Ag2TeI4 (space group C2/m) was studied in r2SCAN+rVV10, where its mass per unit volume equals 5.44 g/cm³, its formation energy ΔEcp relative to the most competing phases equals 78 meV/atom and its cohesion energy equals 2.22 eV per atom.